First-principles data

At the DFT-r2SCAN level, Cs2RbKV2O7 in C2/m shows a Rb NQCC (absolute value) of 7.08 MHz, a highest Rb NQR frequency of 3.81 MHz, an EFG tensor eigenvalue Vzz for K of 3.60 ×10²¹ V/m², an asymmetry parameter of the electric field gradient at K of 0.37, a K NQCC (absolute value) of 5.24 MHz and a highest K NQR frequency of 2.68 MHz.
At the r²SCAN+U level, monoclinic FeCoLa2Sr2O8 in Pm shows an E above hull of 20 meV/atom and a D_calc of 6.18 g cm⁻³.